We ran RPBE on r2SCAN geometries on one impact of a neutral 5 eV O atom on rearranged form of amorphous SiO2 with F (incident along the normal, on a line that passes 0.56 Å from F 1.4 Å below the top and 0.92 Å from Si 2.3 Å below the top, slab at 0 K, at the moment of the greatest force on the projectile) (remark: not checked against measurements; one trajectory, not a mean; a learned potential made the glass) and found that its E<sub>pot</sub> relative to the resting slab plus the isolated projectile is 3.67 eV. We ran DFT-r2SCAN on one impact of a neutral 25 eV Ar atom on bare monoclinic HfO<sub>2</sub>(001) in a rearranged form (normal incidence, impact parameter 1.65 Å to O (0.1 Å below the top) and 1.17 Å to another O (1.7 Å below the top), slab at 0 K, at the instant of peak force on the projectile) (remark: not checked against measurements; one trajectory, not a mean) and found that its E<sub>pot</sub> relative to the resting slab plus the isolated projectile is 7.72 eV. We ran PBEsol on r2SCAN geometries on one impact of a neutral 25 eV Ar atom on Si(111) bearing one H on each top Si atom, 5.2 per nm² of these then exchanged for F (incident at 0° to the surface normal, trajectory 1.28 Å from F (height 1.6 Å above the top) and 1.25 Å from Si (depth 0.1 Å below the top), 0 K slab, snapshot at peak projectile force) (remark: not checked against measurements; one trajectory, not a mean) and found that its E<sub>pot</sub> relative to the resting slab plus the isolated projectile is 4.35 eV. We ran DFT-r2SCAN on one impact of a neutral 25 eV Ar atom on initially bare TiN(100), after 11.2 exchanges per nm² of N for 2 O (incident along the normal, aimed at a point 0.1 Å from the highest Ti atom, on a line that passes 0.10 Å from Ti at the top and 1.69 Å from O 0.4 Å above the top, slab at 0 K, at the moment of the greatest force on the projectile) (remark: not checked against measurements; one trajectory, not a mean) and found that its E<sub>pot</sub> relative to the resting slab plus the isolated projectile is 15.82 eV. When one impact of a neutral 15 eV Ar atom on Mo(110)-(2×1)-O, 0.5 ML O in threefold hollow sites (θ<sub>i</sub> = 0°, aimed at a spot 0.1 Å from the highest-lying Mo atom, trajectory line 1.77 Å from O lying 1.1 Å above the top and 1.78 Å from O lying 1.1 Å above the top, T = 0 K, evaluated at the force maximum on the projectile) is calculated with PBEsol on r2SCAN geometries (remark: not checked against measurements; one trajectory, not a mean), the E<sub>pot</sub> relative to the resting slab plus the isolated projectile is 9.72 eV. When one impact of a neutral 35 eV Ar atom on β-Si<sub>3</sub>N<sub>4</sub>(0001), bare and reconstructed (at normal incidence, lateral offsets 1.78 Å from N (0.8 Å down from the top) and 0.46 Å from Si (1.9 Å down from the top), surface at 0 K, at F<sub>max</sub> on the projectile) is calculated with PBEsol on r2SCAN geometries (remark: not checked against measurements; one trajectory, not a mean), the E<sub>pot</sub> relative to the resting slab plus the isolated projectile is 18.25 eV. When one impact of a neutral 5 eV O atom on free monolayer of h-BN (incident along the normal, aimed at a point 0.1 Å from the highest B atom, on a line that passes 0.10 Å from B at the top and 1.38 Å from N at the top, slab at 0 K, at the moment of the greatest force on the projectile) is calculated with RPBE on r2SCAN geometries (remark: not checked against measurements; one trajectory, not a mean), the E<sub>pot</sub> relative to the resting slab plus the isolated projectile is 3.43 eV.